DFT results

According to DFT (PBEsol), ZrSrN2 (space group R-3m) ((0001) in-plane biaxial strain of +3.6%) has a calculated lowest direct band-gap energy E_dir of 0.682 eV. At the MACE-MPA-0 (machine-learned potential) level, Ti4Sc3HfP4 (space group I4mm) shows a V/N of 16 Å3/atom.